We ran r2SCAN+D3(BJ)-ATM on monoclinic Lu2ScAlO6 [C2/m] (uniaxial [010] strain of -3%) and found that its hole mass (harmonic mean over directions) is 1.167 m_e. We ran LDA on monoclinic CH4N2S [P21/c] (pressure: 8 GPa) and found that its hole mass (harmonic mean over directions) is 1.475 m_e. We ran r2SCAN+D4 on monoclinic C2H8N2 [P21/c] (pressure: 4 GPa) (remark: doubtful) and found that its hole mass (harmonic mean over directions) is 1.023 m_e. We ran HLE17 on orthorhombic C8O4Se2 [Pnnm] and found that its hole mass (harmonic mean over directions) is 1.398 m_e. We ran r2SCAN+D3(BJ) on C6H6N4O2 [P-1] (+3% biaxial strain in the (001) plane) (remark: doubtful) and found that its hole mass (harmonic mean over directions) is 4.373 m_e. We ran AK13 on 15R-SiC and found that its hole mass (harmonic mean over directions) is 0.652 m_e. When SiC (alpha, wurtzite, P63mc) is measured, the hole mass is 1 m_e (300 K). When monoclinic Cu2ZnSiO4 [C2/m] is calculated with GAM (remark: doubtful), the hole mass (harmonic mean over directions) is 2.415 m_e. When chalcopyrite-type CuPN2 (biaxial ε_∥ = -0.8%, (100) plane) is calculated with HSE06 (remark: doubtful), the hole mass (harmonic mean over directions) is 1.602 m_e. When AlB2P2Sb [P3m1] is calculated with WC, the hole mass (harmonic mean over directions) is 0.284 m_e. We ran r²SCAN on monoclinic C2H9N4Te4P [Cc] and found that its hole mass (harmonic mean over directions) is 0.965 m_e. When NiAs-type MgTe [P63/mmc] (uniaxial [1-100] strain of +1%) is calculated with HLE17, the hole mass (harmonic mean over directions) is 0.386 m_e. When monoclinic SnGeSTe [Pm] ([010] axis strained by +3%, remaining dimensions unchanged) is calculated with r2SCAN+rVV10, the hole mass (harmonic mean over directions) is 0.268 m_e, the energy relative to the unstrained cell is 5.061 meV/atom and the uniaxial stress, positive in tension is 2.083 GPa. When monoclinic C4H3N3 [Pc] ([001] axis strained by +4.5%, remaining dimensions unchanged) is calculated with r2SCAN+D3(BJ)-ATM, the hole mass (harmonic mean over directions) is 5.684 m_e, the energy relative to the unstrained cell is 3.165 meV/atom and the uniaxial stress, positive in tension is 1.898 GPa. When triclinic C10H10O4S2 [P-1] is calculated with r2SCAN+D3(BJ), the hole mass (harmonic mean over directions) is 1.523 m_e. When rhombohedral Sb4SSe3Te2 [R3m] (biaxial ε_∥ = -3%, (0001) plane) is calculated with rev-vdW-DF2 (remark: doubtful: the gap is so narrow that the bands may be inverted), the hole mass (harmonic mean over directions) is 0.547 m_e. When triclinic C6H6AlIO2 [P-1] is calculated with vdW-DF2 (remark: doubtful), the hole mass (harmonic mean over directions) is 2.740 m_e. When Al4GaAs5 [I-4] is calculated with r²SCAN, the hole mass (harmonic mean over directions) is 0.241 m_e. We ran r2SCAN+D3(BJ)-ATM on C8H4Cl2N2 [C2/c] (at 2 GPa) and found that its hole mass (harmonic mean over directions) is 1.511 m_e. We ran r²SCAN on monoclinic Cd4HgS3Te2 [Cm] (remark: doubtful) and found that its hole mass (harmonic mean over directions) is 0.207 m_e. When triclinic Sn3Ge3Cl16 [P1] (uniaxial [100] strain of +4.5%) is calculated with rVV10, the hole mass (harmonic mean over directions) is 1.424 m_e, the energy relative to the unstrained cell is 4.310 meV/atom and the uniaxial stress, positive in tension is 1.119 GPa. When orthorhombic K2SI3Br3 [Fmm2] is calculated with PBEsol+D3 (remark: doubtful), the hole mass (harmonic mean over directions) is 0.787 m_e. We ran PBEsol on CuAg3Zn2Si2S8 [P1] (-1% uniaxial strain along [010]) and found that its hole mass (harmonic mean over directions) is 0.684 m_e, its energy relative to the unstrained cell is 0.441 meV/atom and its uniaxial stress, positive in tension is -0.669 GPa. When rhombohedral TiNBr [R-3m] (biaxial ε_∥ = +0.75%, (0001) plane) is calculated with r2SCAN+rVV10, the hole mass (harmonic mean over directions) is 1.220 m_e. When rhombohedral In2Al5Sb6As [R3m] is calculated with LAK (remark: doubtful: the gap is so narrow that the bands may be inverted), the hole mass (harmonic mean over directions) is 0.177 m_e. We ran PBEsol on orthorhombic Cd2Pb2SeTe3 [Amm2] and found that its hole mass (harmonic mean over directions) is 0.536 m_e and its median energy of the optical transitions is 3.438 eV. We ran rMS-RPBEl on Sr4Al6O12Te sodalite and found that its hole mass (harmonic mean over directions) is 4.757 m_e. We ran PBEsol on orthorhombic Sr2HfS4 [Pbam] and found that its hole mass (harmonic mean over directions) is 0.567 m_e, its shear modulus (Hill average) is 31.24 GPa, its Young's modulus (Hill average) is 79.37 GPa, its Poisson's ratio (Hill average) is 0.270 and its longitudinal speed of sound in a polycrystal is 4.574 km/s. We ran r²SCAN on tetragonal CsSrP [P4/nmm] and found that its hole mass (harmonic mean over directions) is 1.059 m_e, its shear modulus (Hill average) is 9.06 GPa, its Young's modulus (Hill average) is 23.72 GPa, its elastic constant C11 is 40.54 GPa and its elastic constant C12 is 6.84 GPa. We ran r²SCAN on monoclinic InAl3P2SbAs [Cm] (biaxial ε_∥ = +1%, (100) plane) and found that its hole mass (harmonic mean over directions) is 0.252 m_e, its energy relative to the unstrained cell is 2.360 meV/atom and its mean in-plane stress, positive in tension is 1.539 GPa. When C16H6Cl2N4 [P21/c] (at 6 GPa) is calculated with rVV10, the hole mass (harmonic mean over directions) is 1.648 m_e. When rhombohedral Mg4ZnTe5 [R3m] is calculated with mTASK, the hole mass (harmonic mean over directions) is 0.491 m_e. When monoclinic AlB2N3 [Cm] (pressure: 3 GPa) is calculated with r2SCAN+rVV10 (remark: doubtful), the hole mass (harmonic mean over directions) is 1.064 m_e.